{"compound": "Mo1 Nb1 Se6 V2", "space_group": "R3", "method": "PBEsol", "theoretical density [g/cm3]": 6.735, "mean nearest-neighbour distance [Å]": 2.492, "a-axis lattice constant [Å]": 6.090, "lattice constant c [Å]": 17.61, "mean distance between the selenium site and the 4 closest atoms [Å]": 2.521}
{"compound": "W", "space_group": "Pm-3n", "method": "GFN1-xTB (tight binding)", "energy relative to fcc [meV per atom]": -22.41}